Computed values

gaseous SiMe2F2, name: difluorodimethylsilane by ωB97M-V without VV10//ωB97X-D3(BJ) → molecular dipole moment 2.36 D
gaseous TiCl3(OSiH3) by PBE0-D3(BJ) → μ 2.43 D, highest occupied molecular orbital eigenvalue, ε_HOMO -9.26 eV, calculated ε_LUMO − ε_HOMO 6.13 eV, zero-point vibrational energy 88.6 kJ/mol, standard molar entropy at 298 K 416 J/(mol K), ω of the strongest IR band (harmonic) 937 cm-1